With HSE06, we obtain for orthorhombic Zn2HfO4 (Pbam) a calculated smallest direct gap of 4.465 eV and a median energy of the optical transitions of 10.74 eV.

Calculations on the (110) surface plane of orthorhombic dialuminum triselenide (Al2Se3) (Imm2) (slab thickness = 10.9 Å) with GW (G₀W₀@r²SCAN) yield a calculated smallest direct gap of 3.956 eV. As measured, bulk Al2Se3 (wurtzite, P63mc) has a band gap of 3.1 eV (298 K).

Calculations on the (001) surface plane of tetragonal cadmium diarsenide (CdAs2) (P41212) (slab thickness = 20.6 Å) with HSE06 yield a calculated smallest direct gap of 1.726 eV.

With HISS, we obtain for a (100)-oriented tetragonal LuAgTe2 surface (P-421m) (slab thickness = 6.9 Å) a calculated smallest direct gap of 2.452 eV.

Calculations on the (100) surface plane of tetragonal aluminium antimonide (AlSb) (P42/mnm) (slab thickness = 11.2 Å) with HISS+SOC yield a calculated smallest direct gap of 0.771 eV. Experiment gives bulk AlSb (phase not stated) a smallest direct gap of 2.3 eV (0 K, at zone centre).

With HSE06, we obtain for a (100)-oriented film of BaTiNiAs2 (~12 Å thick, outermost Ti replaced by Zr) (remark: doubtful) a calculated smallest direct gap of 0.557 eV.

Calculations on a (010)-oriented triclinic Pb5Sn2S7 surface (P-1) (slab thickness = 13.0 Å) with HSE06 yield a calculated smallest direct gap of 1.393 eV.

Calculations on a (001)-oriented orthorhombic SrAg2GeS4 surface (I222) (slab thickness = 3.8 Å) with HSE06 yield a calculated smallest direct gap of 2.943 eV.

Calculations on a (11-20)-oriented rhombohedral Pb3Sn2Se4Te surface (R3m) (slab thickness = 8.6 Å) with LDA yield a calculated smallest direct gap of 0.891 eV.

With HISS+SOC, we obtain for a (110)-oriented monoclinic BaSn2O3 surface (C2/c) (slab thickness = 15.0 Å) a calculated smallest direct gap of 2.232 eV.

With r²SCAN+rVV10, we obtain for PbCdBr2I2 (C2/m) a calculated smallest direct gap of 3.208 eV.

With HSE06, we obtain for a (11-20)-oriented film of KCuTe (~11 Å thick, indexed on the ordered crystal's axes) a calculated smallest direct gap of 2.264 eV.

Calculations on monoclinic PtAgO2 (P2/m) with mTASK yield a calculated smallest direct gap of 1.352 eV.

With r²SCAN, we obtain for a (110)-oriented antifluorite dilithium sulfide surface (slab thickness = 16.0 Å) a calculated smallest direct gap of 3.997 eV.

With rVV10, we obtain for orthorhombic RbKS (Pnma) a calculated smallest direct gap of 2.025 eV.

Calculations on KLiCu2Cl4 (I222) with HISS yield a calculated smallest direct gap of 5.308 eV.

With HSE06, we obtain for the (100) surface of Cd2SnSiP4 (I-4) (14.4 Å film) a calculated smallest direct gap of 1.575 eV.

Calculations on the (11-20) surface of InAl3P2Sb2 (P3m1) (4.2 Å film) with r²SCAN yield a calculated smallest direct gap of 2.174 eV.

With HISS, we obtain for the (11-20) surface of RbSbTe2 (R3m) (6.7 Å film) a calculated smallest direct gap of 1.363 eV.

With HSE12s, we obtain for a (11-20)-oriented trigonal ordered Rb0.5K0.5AgTe surface (P-3m1) (slab thickness = 7.1 Å) a calculated smallest direct gap of 2.227 eV.

With HSE06, we obtain for the (010) surface of Zn4SSe3 (Cm) (5.9 Å film) a calculated smallest direct gap of 3.063 eV.

Calculations on a (11-20)-oriented trigonal TlCdInBr6 surface (P312) (slab thickness = 14.0 Å) with r²SCAN+SOC yield a calculated smallest direct gap of 3.125 eV.

With revTPSS, we obtain for tetragonal Li2PbGeSe4 (I-42m) a calculated smallest direct gap of 1.831 eV.

Calculations on a (101)-oriented film of PtTe (~14 Å thick, outermost Te replaced by Se) with HSE06 yield a calculated smallest direct gap of 1.268 eV.

With HSE06, we obtain for rhombohedral Cs2SnHgBr6 (R-3) a calculated smallest direct gap of 1.727 eV and a hole mass (harmonic mean over directions) of 0.435 m_e.

With HSE06, we obtain for cubic PtGeTe (P213) a calculated smallest direct gap of 0.872 eV.

Calculations on trigonal Zn3S2Se (P31m) with r²SCAN+SOC yield a calculated smallest direct gap of 2.207 eV.

With HISS+SOC, we obtain for hexagonal LaScNiP2 (P63mc) (remark: doubtful: the gap is so narrow that the bands may be crossed or inverted) a calculated smallest direct gap of 0.658 eV.

Calculations on the (010) surface of Sn2GeSi (Pm) (14.8 Å film, hydrogen-capped) with r²SCAN yield a calculated smallest direct gap of 0.864 eV.

With HSE12, we obtain for the (101) surface of VMoTaO6 (P-421m) (8.3 Å film) a calculated smallest direct gap of 1.246 eV.

With LDA, we obtain for monoclinic Al5NAs4 (Cm) a calculated smallest direct gap of 0.549 eV.

With LDA, we obtain for a (101)-oriented TlSe-type thallium monosulfide surface (slab thickness = 5.1 Å) a calculated smallest direct gap of 1.409 eV. Experiment gives TlS (TlS II, α-NaFeO2 type, R-3m) an optical gap of 1.0 eV (298 K, high-pressure phase retained at ambient pressure, uncertainty 0.1 eV, optical absorption).